HSE06 hybrid DFT run on O vacancy defect near the interface of an amorphous SiO2 film with a β-Ga2O3(010) substrate, 5.3 Å into the β-Ga2O3 from interface 1, at a site bonded to 3 Ga (remark: one site in one model; this method missed its lab check) finished: isotropic 69Ga hyperfine parameter at the most spin-polarized atom in charge state +1 = 2102.7 MHz
HSE06 hybrid DFT run on an O vacancy near the interface of HfO2 on GaAs(110), 0.8 Å into the amorphous HfO2 from interface 1, the upper (110) face of GaAs against HfO2, at a site bonded to 1 Ga + 2 Hf (remark: one site in one model; this method missed its lab check) finished: isotropic 69Ga hyperfine parameter at the most spin-polarized atom in charge state -1 = -253.3 MHz
HSE06 hybrid DFT run on an N vacancy near the interface of pseudomorphic Al0.5Ga0.5N on GaN(0001), 4.2 Å into the GaN from interface 1, the Ga face, (0001), of GaN against Al0.5Ga0.5N, at a site bonded to 4 Ga (remark: one site in one model; this method missed its lab check) finished: isotropic 69Ga hyperfine parameter at the most spin-polarized atom in charge state 0 = 802.3 MHz